{"formula": "Ruddlesden–Popper NaLaTiO4", "case": "(100) slab, slab thickness = 7.5 Å", "xc": "GGA-PBEsol", "electron affinity [eV]": 2.04}
{"formula": "ordered LaPtSb0.5P0.5", "sg": "P3m1", "case": "(11-20) slab, slab thickness = 4.4 Å", "xc": "SOGGA", "electron affinity [eV]": 2.95}
{"formula": "In2Ga2N3As", "sg": "P3m1", "case": "(11-20) slab, slab thickness = 3.5 Å", "xc": "r²SCAN", "electron affinity [eV]": 3.60}
{"formula": "CoAlCl6", "sg": "C2", "case": "freestanding sheet, 1 monolayer", "xc": "rVV10", "electron affinity [eV]": 5.68}